Calculated properties

monoclinic BeSb₂ (C2/c)
functional: r2SCAN+rVV10
ΔEf: 0.01 eV/atom

cubic V₃Mn₄Ga (Im3̄m)
functional: DFT-PBEsol
ΔEf: -0.23 eV/atom